r2SCAN run on tetragonal Ag4Zn3 in #139 finished: Zn–Zn nearest-neighbor distance = 2.66 Å, minimum silver–zinc bond distance d_min = 2.75 Å
r2SCAN run on orthorhombic Sr3Sn13 in #38 finished: Sn–Sn nearest-neighbor distance = 2.98 Å, minimum strontium–tin bond distance d_min = 3.46 Å